First-principles data

Sr2CdO3 in I4/mmm, tetragonal, at 4 GPa by MACE-MPA-0 (machine-learned potential) -> volume per atom 16 Å³ per atom
NiPdZn2As2 in P-4m2, tetragonal, -0.75% uniaxial strain along [100] by GGA-PBEsol -> volume per atom 16 Å³ per atom
Al5N2As2Sb in R3m by r²SCAN -> crystal density 3.916 g/cm3, mean nearest-neighbour (NN) spacing 2.171 Å, unit-cell edge length a 3.696 Å, first-shell ⟨d⟩ at the Al site 2.290 Å
GeTe2 in P41212, tetragonal by r²SCAN (remark: doubtful) -> mean electronic dielectric constant ε∞ 11.05, n∞ (orientational average) 3.324
CsLiSe in P-6m2, hexagonal by MACE-MPA-0 (machine-learned potential) -> volume per atom 31 Å³ per atom
Mg2H2O3 in P-3m1, trigonal, -1% uniaxial strain along [11-20] by PET-OMAD-S+D3(BJ) (machine-learned potential) -> softest optical mode frequency at q = 0 (negative if unstable) 91.41 cm⁻¹
BaCaBeSb2 in Cmc21, at 2 GPa by PET-MAD-S 1.6+D3(BJ) (machine-learned potential) (remark: without LO-TO splitting) -> top zone-centre optical mode 392 cm⁻¹
Pb4SnS4Se in R-3m, rhombohedral, +1% biaxial strain in the (0001) plane by r²SCAN -> unit-cell edge length a 4.273 Å, lattice constant c 51.28 Å, crystal density 7.094 g/cm3, mean nearest-neighbour (NN) spacing 2.988 Å, shortest Se–neighbor distance in the first coordination shell 3.072 Å, largest Se–ligand distance in the first coordination shell 3.072 Å